Task: estimate the r²SCANh result for CaMgC2N4 in P2/m (remark: doubtful: it includes the strain energy of another functional's geometry).
Answer: ΔH_mix relative to MgCN2 (R-3m) and CaCN2 (R-3m) 31.16 meV per atom